| crystal | functional | Ni-L bond length (L bound through P) [Å] | IAO atomic charge at the Ni centre [e] | Bader charge of the central Ni atom [e] |
|---|---|---|---|---|
| gaseous Ni(PF3)4 | PBE0-D3(BJ) | 2.074 | 0.19 | -0.09 |